a 6-layer stack of MoS2 in AbA BcB CaC BcB AbA BcB stacking, sites lettered from the bottom, anions in capitals
functional: r2SCAN+rVV10
spacing between the facing atomic planes of layers 1 and 2 (from the bottom): 3.103 Å
spacing between the facing atomic planes of layers 2 and 3 (from the bottom): 3.095 Å
spacing between the facing atomic planes of layers 3 and 4 (from the bottom): 3.094 Å
spacing between the facing atomic planes of layers 4 and 5 (from the bottom): 3.096 Å
spacing between the facing atomic planes of layers 5 and 6 (from the bottom): 3.105 Å

AbA/BcB/AbA/CaC/AbA-stacked 5-layer MoSe2, sites lettered from the bottom, anions in capitals
functional: optB86b-vdW
remark: not checked against measurements; sensitive to the choice of valence shells
spacing between the facing atomic planes of layers 1 and 2 (from the bottom): 3.167 Å
spacing between the facing atomic planes of layers 2 and 3 (from the bottom): 3.168 Å
spacing between the facing atomic planes of layers 3 and 4 (from the bottom): 3.169 Å
spacing between the facing atomic planes of layers 4 and 5 (from the bottom): 3.169 Å

4L GaS (AbbA/CaaC/AbbA/BaaB), sites lettered from the bottom, anions in capitals
functional: rev-vdW-DF2
remark: not checked against measurements
spacing between the facing atomic planes of layers 1 and 2 (from the bottom): 3.133 Å
spacing between the facing atomic planes of layers 2 and 3 (from the bottom): 3.125 Å
spacing between the facing atomic planes of layers 3 and 4 (from the bottom): 3.162 Å

a 6-layer stack of BN in Ab Bc Ca Ab Ca Ab stacking, sites lettered from the bottom, anions in capitals
functional: r2SCAN+rVV10
spacing between the facing atomic planes of layers 1 and 2 (from the bottom): 3.277 Å
spacing between the facing atomic planes of layers 2 and 3 (from the bottom): 3.263 Å
spacing between the facing atomic planes of layers 3 and 4 (from the bottom): 3.261 Å
spacing between the facing atomic planes of layers 4 and 5 (from the bottom): 3.260 Å
spacing between the facing atomic planes of layers 5 and 6 (from the bottom): 3.275 Å

a 4-layer stack of GaSe in AbbA CaaC AccA CbbC stacking, sites lettered from the bottom, anions in capitals
functional: LDA
remark: not checked against measurements
spacing between the facing atomic planes of layers 1 and 2 (from the bottom): 3.098 Å
spacing between the facing atomic planes of layers 2 and 3 (from the bottom): 3.146 Å
spacing between the facing atomic planes of layers 3 and 4 (from the bottom): 3.098 Å